DFT results

With r2SCAN+D3(BJ), we obtain for Ba2SeH2 [I4/mmm] (biaxial ε_∥ = -0.5%, (100) plane) a calculated smallest direct gap of 2.506 eV. With DFT-HSE06, we obtain for Bi2O2Se (bismuth oxyselenide) [I4/mmm] (at 10 GPa) a calculated smallest direct gap of 2.255 eV.